DFT results

When the appearance of Zn⁺ from gas-phase ZnH under electron impact (co-products: H + 2 e⁻) is calculated with CCSD(T)//ωB97X-D3(BJ) (remark: not checked against measurements), the thermochemical threshold energy at 0 K is 10.22 eV.
We ran B2GP-PLYP-D3(BJ)//ωB97X-D3(BJ) on the gas-phase dissociative electron attachment e⁻ + AlMe3(OMe2) → AlMe2(OMe2)⁻ (as loosely held pieces) + CH3 (remark: not checked against measurements) and found that its thermochemical threshold energy at 0 K is 3.35 eV.
When dissociative ionization of gaseous WHCl5 into WHCl4 + Cl⁺ + 2 e⁻ by electron impact is calculated with ωB97M-V//ωB97X-D3(BJ) (remark: not checked against measurements), the thermochemical threshold energy at 0 K is 15.04 eV.
We ran PBE0-D3(BJ)//ωB97X-D3(BJ) on the gas-phase dissociative ionization e⁻ + W(NtBu)(NMe2) → W(NMe2) + NtBu⁺ (rearranged) + 2 e⁻ (remark: not checked against measurements; a ground state's spin is unsure) and found that its thermochemical threshold energy at 0 K is 11.32 eV.
When the gas-phase dissociative electron attachment e⁻ + CrMe → Cr + CH3⁻ is calculated with r2SCAN-D4//ωB97X-D3(BJ) (remark: not checked against measurements), the thermochemical threshold energy at 0 K is 1.95 eV.
We ran B2GP-PLYP-D3(BJ)//ωB97X-D3(BJ) on the gas-phase ion-pair formation e⁻ + AlMe2(OiPr) → AlMe(OiPr)⁺ + CH3⁻ + e⁻ (remark: not checked against measurements) and found that its thermochemical threshold energy at 0 K is 9.70 eV.
We ran r2SCAN-D4//ωB97X-D3(BJ) on the gas-phase dissociative electron attachment e⁻ + SnH3Cl → SnH2Cl + H⁻ (remark: not checked against measurements) and found that its thermochemical threshold energy at 0 K is 2.34 eV.
When the reaction CF3OH(g) + e⁻ → CF3O⁻(g) + H(g) (parent molecule: trifluoromethanol) is calculated with B2GP-PLYP-D3(BJ)//ωB97X-D3(BJ) (remark: not checked against measurements), the thermochemical threshold energy at 0 K is 0.47 eV.
When the gas-phase dissociative electron attachment e⁻ + ZrCl4(OMe2) → ZrCl4⁻ + Me2O is calculated with r2SCAN-D4//ωB97X-D3(BJ) (remark: not checked against measurements), the thermochemical threshold energy at 0 K is -0.82 eV.
We ran CCSD(T)//ωB97X-D3(BJ) on the gas-phase dissociative ionization e⁻ + Si(nPr)F2 → Si(nPr)F + F⁺ + 2 e⁻ (remark: not checked against measurements) and found that its thermochemical threshold energy at 0 K is 22.50 eV.
When the gas-phase dissociative ionization e⁻ + GaMe(SiMe3) → GaMe⁺ + SiMe3 + 2 e⁻ is calculated with CCSD(T)//ωB97X-D3(BJ) (remark: not checked against measurements), the thermochemical threshold energy at 0 K is 9.10 eV.
When electron-impact cracking of HfClBr2 gas to HfClBr⁺ + Br + 2e⁻ is calculated with B2GP-PLYP-D3(BJ)//ωB97X-D3(BJ) (remark: not checked against measurements), the thermochemical threshold energy at 0 K is 11.95 eV.